amorphous In-Ga-Zn oxide (In:Ga:Zn = 10:1:1), In atom (bonded to 6 O; 3.78 Å from the defect) at interstitial H (charge -1; as a hydroxyl; nearest metals In at 2.7 Å, In at 2.8 Å, Zn at 2.9 Å, In at 3.2 Å and In at 3.3 Å)
functional: DFT-r2SCAN
remark: not checked against measurements; a learned potential made the glass; it may ionize in a larger cell; metals trap two of the electrons, and in HSE06 such forms are almost never as stable as charge +1; without the cell's charged background, about 0.2 eV higher per unit of positive charge; with the core hole its sign may differ
In 1s binding energy shift in the initial-state approximation, relative to the In mean in the pristine film: 0.21 eV
In 1s binding energy shift in the initial-state approximation, relative to the same atom without the defect: -0.14 eV

amorphous mixed oxide of indium, gallium and zinc in the atomic proportions 3:2:1, In atom (bonded to 5 O and 1 H; to 6 O without the defect; 2.19 Å from the defect) at an O vacancy holding one H (charge -1; as H on metal; the missing O was bonded to 2 In and 1 Ga; nearest metals Ga at 1.9 Å, In at 2.3 Å, In at 2.3 Å, In at 3.3 Å and In at 3.5 Å)
functional: DFT-r2SCAN
remark: not checked against measurements; a learned potential made the glass; it may ionize in a larger cell; metals trap two of the electrons, and in HSE06 such forms are almost never as stable as charge +1; without the cell's charged background, about 0.2 eV higher per unit of positive charge; with the core hole its sign may differ
In 1s binding energy shift in the initial-state approximation, relative to the In mean in the pristine film: -0.02 eV
In 1s binding energy shift in the initial-state approximation, relative to the same atom without the defect: 0.47 eV

amorphous mixed oxide of indium, gallium and zinc in the atomic proportions 2:1:2, In atom (bonded to 6 O; to 5 O without the defect; 3.85 Å from the defect) at an O vacancy with one H 2.9 Å away (charge -1; as H on metal; the missing O was bonded to 2 Ga and 1 Zn; the metals nearest to the vacant site are In at 2.1 Å, In at 2.1 Å, Zn at 2.2 Å, Zn at 3.3 Å and Ga at 3.4 Å)
functional: DFT-r2SCAN
remark: not checked against measurements; a learned potential made the glass; it may ionize in a larger cell; metals trap two of the electrons, and in HSE06 such forms are almost never as stable as charge +1; includes a lasting rearrangement of the glass; without the cell's charged background, about 0.2 eV higher per unit of positive charge; with the core hole its sign may differ
In 1s binding energy shift in the initial-state approximation, relative to the In mean in the pristine film: 0.01 eV
In 1s binding energy shift in the initial-state approximation, relative to the same atom without the defect: -0.23 eV

non-crystalline In-Ga oxide of metal composition In:Ga = 1:1, In atom (bonded to 5 O; 3.50 Å from the defect) at an O vacancy with one H 2.1 Å away (charge -1; as H on metal; the missing O was bonded to 1 In and 2 Ga; the metals nearest to the vacant site are Ga at 1.4 Å, In at 1.7 Å, Ga at 2.5 Å, Ga at 3.4 Å and Ga at 3.4 Å)
functional: DFT-r2SCAN
remark: not checked against measurements; a learned potential made the glass; the structure isn't a minimum in HSE06; metals trap two of the electrons, and in HSE06 such forms are almost never as stable as charge +1; without the cell's charged background, about 0.2 eV higher per unit of positive charge; with the core hole its sign may differ
In 1s binding energy shift in the initial-state approximation, relative to the In mean in the pristine film: -0.33 eV
In 1s binding energy shift in the initial-state approximation, relative to the same atom without the defect: -0.21 eV

amorphous mixed oxide of indium, gallium and zinc in the atomic proportions 3:1:1, In atom (bonded to 5 O; 3.75 Å from the defect) at interstitial H (charge +1; as a hydroxyl; nearest metals Ga at 2.4 Å, Zn at 2.4 Å, Zn at 2.7 Å, In at 3.0 Å and In at 3.2 Å)
functional: DFT-r2SCAN
remark: not checked against measurements; a learned potential made the glass; without the cell's charged background, about 0.2 eV higher per unit of positive charge; with the core hole its sign may differ
In 1s binding energy shift in the initial-state approximation, relative to the In mean in the pristine film: 0.43 eV
In 1s binding energy shift in the initial-state approximation, relative to the same atom without the defect: 0.12 eV

amorphous mixed oxide of indium, gallium and zinc in the atomic proportions 2:1:1, In atom (bonded to 5 O; 3.14 Å from the defect) at an O vacancy with one H 3.7 Å away (charge -1; as H on metal; the missing O was bonded to 1 In, 1 Ga and 1 Zn; the metals nearest to the vacant site are In at 2.2 Å, In at 2.6 Å, Ga at 3.3 Å, Zn at 3.6 Å and Ga at 3.8 Å)
functional: DFT-r2SCAN
remark: not checked against measurements; a learned potential made the glass; it may ionize in a larger cell; metals trap two of the electrons, and in HSE06 such forms are almost never as stable as charge +1; includes a lasting rearrangement of the glass; without the cell's charged background, about 0.2 eV higher per unit of positive charge; with the core hole its sign may differ
In 1s binding energy shift in the initial-state approximation, relative to the In mean in the pristine film: -0.12 eV
In 1s binding energy shift in the initial-state approximation, relative to the same atom without the defect: 0.02 eV

non-crystalline In-Zn oxide of metal composition In:Zn = 2:1, In atom (with a share of the trapped electrons; neighbours O at 2.07, 2.14 and 2.22 Å; nearest metal Zn at 2.58 Å; 1.84 Å from the defect) at an O vacancy (charge 0; the missing O was bonded to 3 In and 1 Zn; nearest metals Zn at 1.8 Å, In at 1.8 Å, In at 2.5 Å, In at 2.7 Å and Zn at 3.8 Å)
functional: DFT-r2SCAN
remark: not checked against measurements; a learned potential made the glass; with the core hole its sign may differ
In 1s binding energy shift in the initial-state approximation, relative to the In mean in the pristine film: -0.01 eV
In 1s binding energy shift in the initial-state approximation, relative to the same atom without the defect: 0.09 eV

amorphous mixed oxide of indium, gallium and zinc in the atomic proportions 2:3:1, In atom (bonded to 5 O; to 6 O without the defect; 2.42 Å from the defect) at an O vacancy (charge 0; the missing O was bonded to 2 In and 2 Ga; nearest metals In at 1.9 Å, Ga at 1.9 Å, Ga at 2.4 Å, In at 2.4 Å and In at 3.6 Å)
functional: DFT-r2SCAN
remark: not checked against measurements; a learned potential made the glass; with the core hole its sign may differ
In 1s binding energy shift in the initial-state approximation, relative to the In mean in the pristine film: -0.11 eV
In 1s binding energy shift in the initial-state approximation, relative to the same atom without the defect: 0.12 eV

amorphous In2O3, In atom (bonded to 6 O; 3.94 Å from the defect) at an O vacancy (charge 0; the missing O was bonded to 3 In; nearest metals In at 1.8 Å, In at 2.0 Å, In at 2.6 Å, In at 3.5 Å and In at 3.8 Å)
functional: DFT-r2SCAN
remark: not checked against measurements; a learned potential made the glass; the structure isn't a minimum in HSE06; with the core hole its sign may differ
In 1s binding energy shift in the initial-state approximation, relative to the In mean in the pristine film: -0.49 eV
In 1s binding energy shift in the initial-state approximation, relative to the same atom without the defect: 0.14 eV

InGaZnO₄ (amorphous, low density, 4.75 g/cm³), In atom (bonded to 5 O; to 4 O without the defect; 2.73 Å from the defect) at interstitial H (charge +1; as a hydroxyl; nearest metals Ga at 2.4 Å, Zn at 2.6 Å, In at 2.7 Å, Ga at 3.2 Å and Zn at 3.3 Å)
functional: DFT-r2SCAN
remark: not checked against measurements; a learned potential made the glass; includes a lasting rearrangement of the glass; without the cell's charged background, about 0.2 eV higher per unit of positive charge; with the core hole its sign may differ
In 1s binding energy shift in the initial-state approximation, relative to the In mean in the pristine film: 0.26 eV
In 1s binding energy shift in the initial-state approximation, relative to the same atom without the defect: -0.17 eV

amorphous In-Ga-Zn oxide (In:Ga:Zn = 4:2:3), In atom (bonded to 5 O; 2.51 Å from the defect) at an O vacancy holding two H (charge 0; as two H on metals; the missing O was bonded to 1 In, 1 Ga and 2 Zn; nearest metals Ga at 1.6 Å, Zn at 1.9 Å, In at 2.5 Å, Zn at 2.7 Å and Zn at 3.4 Å)
functional: DFT-r2SCAN
remark: not checked against measurements; a learned potential made the glass; with the core hole its sign may differ
In 1s binding energy shift in the initial-state approximation, relative to the In mean in the pristine film: -0.12 eV
In 1s binding energy shift in the initial-state approximation, relative to the same atom without the defect: -0.20 eV

non-crystalline In-Ga oxide of metal composition In:Ga = 2:1, In atom (with a share of the trapped electrons; neighbours O at 2.05, 2.20, 2.28 and 2.52 Å; nearest metal In at 2.97 Å; 1.61 Å from the defect) at an O vacancy with one H 4.1 Å away (charge -1; as H on metal; the missing O was bonded to 1 In and 2 Ga; the metals nearest to the vacant site are In at 1.6 Å, In at 1.6 Å, In at 2.9 Å, In at 3.2 Å and Ga at 3.5 Å)
functional: DFT-r2SCAN
remark: not checked against measurements; a learned potential made the glass; metals trap two of the electrons, and in HSE06 such forms are almost never as stable as charge +1; without the cell's charged background, about 0.2 eV higher per unit of positive charge; with the core hole its sign may differ
In 1s binding energy shift in the initial-state approximation, relative to the In mean in the pristine film: 0.35 eV
In 1s binding energy shift in the initial-state approximation, relative to the same atom without the defect: 0.25 eV

non-crystalline In-Zn oxide of metal composition In:Zn = 5:1, In atom (bonded to 6 O; to 5 O without the defect; 3.02 Å from the defect) at interstitial H (charge -1; as a hydroxyl; nearest metals In at 2.6 Å, In at 3.0 Å, In at 3.0 Å, In at 3.3 Å and In at 3.3 Å)
functional: DFT-r2SCAN
remark: not checked against measurements; a learned potential made the glass; the structure isn't a minimum in HSE06; it may ionize in a larger cell; metals trap two of the electrons, and in HSE06 such forms are almost never as stable as charge +1; includes a lasting rearrangement of the glass; without the cell's charged background, about 0.2 eV higher per unit of positive charge; with the core hole its sign may differ
In 1s binding energy shift in the initial-state approximation, relative to the In mean in the pristine film: -0.05 eV
In 1s binding energy shift in the initial-state approximation, relative to the same atom without the defect: 0.05 eV

amorphous mixed oxide of indium, gallium and zinc in the atomic proportions 3:1:2, In atom (bonded to 5 O; 3.62 Å from the defect) at an O vacancy (charge +2; the missing O was bonded to 2 In and 1 Zn; nearest metals Zn at 2.2 Å, In at 2.3 Å, In at 2.4 Å, Zn at 2.7 Å and In at 3.0 Å)
functional: DFT-r2SCAN
remark: not checked against measurements; a learned potential made the glass; includes a lasting rearrangement of the glass; without the cell's charged background, about 0.2 eV higher per unit of positive charge; with the core hole its sign may differ
In 1s binding energy shift in the initial-state approximation, relative to the In mean in the pristine film: 0.07 eV
In 1s binding energy shift in the initial-state approximation, relative to the same atom without the defect: 0.23 eV

amorphous mixed oxide of indium, gallium and zinc in the atomic proportions 4:1:1, In atom (bonded to 5 O; 3.63 Å from the defect) at an O vacancy with one H 4.1 Å away (charge -1; as H on metal; the missing O was bonded to 3 In and 1 Ga; the metals nearest to the vacant site are In at 1.6 Å, In at 1.7 Å, In at 2.5 Å, In at 3.3 Å and In at 3.4 Å)
functional: DFT-r2SCAN
remark: not checked against measurements; a learned potential made the glass; it may ionize in a larger cell; metals trap two of the electrons, and in HSE06 such forms are almost never as stable as charge +1; without the cell's charged background, about 0.2 eV higher per unit of positive charge; with the core hole its sign may differ
In 1s binding energy shift in the initial-state approximation, relative to the In mean in the pristine film: 0.09 eV
In 1s binding energy shift in the initial-state approximation, relative to the same atom without the defect: -0.02 eV

non-crystalline In-Ga oxide of metal composition In:Ga = 1:2, In atom (bonded to 6 O; 3.50 Å from the defect) at an O vacancy holding two H (charge +2; as one H on metal and a hydroxyl; the missing O was bonded to 2 Ga; nearest metals Ga at 1.8 Å, Ga at 2.0 Å, Ga at 2.7 Å, In at 3.3 Å and In at 3.5 Å)
functional: DFT-r2SCAN
remark: not checked against measurements; a learned potential made the glass; without the cell's charged background, about 0.2 eV higher per unit of positive charge; with the core hole its sign may differ
In 1s binding energy shift in the initial-state approximation, relative to the In mean in the pristine film: -0.40 eV
In 1s binding energy shift in the initial-state approximation, relative to the same atom without the defect: 0.19 eV